At the MACE-MPA-0+D3(BJ) (machine-learned potential) level, orthorhombic GeC2O6 (No. 21) shows a highest zone-centre vibration of the computed cell of 1139 cm⁻¹.
According to PBE, tetragonal VScCa2O6 (No. 87) has a highest zone-centre vibration of the computed cell of 783.1 cm⁻¹.
At the PET-OMat-S (machine-learned potential) level, In2Ga2AsP3 (Fmm2) shows a highest zone-centre vibration of the computed cell of 333.9 cm⁻¹ and an energy of mixing from InGaAs2 and InGaP2 in the P-4m2 structure of 4.058 meV/atom.
At the PET-OMat-S (machine-learned potential) level, orthorhombic ordered TlSe0.25S0.75 (No. 42) shows a highest zone-centre vibration of the computed cell of 269.4 cm⁻¹ and an energy of mixing from TlSe and TlS in the I4/mcm structure of 2.548 meV/atom.
According to PET-OMAD-S (machine-learned potential), monoclinic WTeMo2O12 (No. 8) has a highest zone-centre vibration of the computed cell of 1001 cm⁻¹.
According to PET-OMAD-S (machine-learned potential), monoclinic PbGeSi6C6Sn2 (No. 6) has a highest zone-centre vibration of the computed cell of 851.5 cm⁻¹.
At the LDA level, Si5Ge3 (P-43m) shows a highest zone-centre vibration of the computed cell of 476.5 cm⁻¹ and an energy of mixing from Ge and Si in the Fd-3m structure of 11.67 meV/atom.
According to MACE-MPA-0 (machine-learned potential), tetragonal Nb3ZrPb2Ba2O12 (No. 107) has a highest zone-centre vibration of the computed cell of 642.8 cm⁻¹ and an energy of mixing from BaPbNb2O6 and BaPbZr2O6 in the P4/mmm structure of 9.662 meV/atom.
At the r2SCAN level, an isolated sheet of ordered GaTe0.5S0.5 shows a highest zone-centre vibration of the computed cell of 310.9 cm⁻¹.
At the PBE level, trigonal HgSb2O6 (No. 162) shows a highest zone-centre vibration of the computed cell of 624.0 cm⁻¹.
According to PBEsol, perovskite KZnF3 (Pm-3m) has a highest zone-centre vibration of the computed cell of 519.2 cm⁻¹.
According to PET-MAD-S 1.6 (machine-learned potential), monoclinic ordered Cd0.5Zn0.5Mo0.5W0.5O4 (No. 3) has a highest zone-centre vibration of the computed cell of 869.6 cm⁻¹ and an energy of mixing from CdZnW2O8 and CdZnMo2O8 in the P2 structure of 3.319 meV/atom.